First-principles data

BiCeLiS4 [Imma, no. 74] by r2SCAN + SOC -> energy separation of the spin-split valence bands 0.00 meV, valence-band spin-splitting coefficient α 0.00 eV Å, conduction-band spin splitting 0.00 meV, spin-splitting coefficient αCB 0.00 eV Å
Sr2Zn2AsP2 [C2/m] by r2SCAN + SOC -> energy separation of the spin-split valence bands 0.00 meV, valence-band spin-splitting coefficient α 0.00 eV Å, conduction-band spin splitting 0.00 meV, spin-splitting coefficient αCB 0.00 eV Å
Li2U3O7(PO4)2 [I41/amd] by r2SCAN + SOC -> energy separation of the spin-split valence bands 0.00 meV, valence-band spin-splitting coefficient α 0.00 eV Å, conduction-band spin splitting 0.00 meV, spin-splitting coefficient αCB 0.00 eV Å
LaKTe4 [P4/nbm, no. 125] by r2SCAN + SOC -> energy separation of the spin-split valence bands 0.00 meV, valence-band spin-splitting coefficient α 0.00 eV Å, conduction-band spin splitting 0.00 meV, spin-splitting coefficient αCB 0.00 eV Å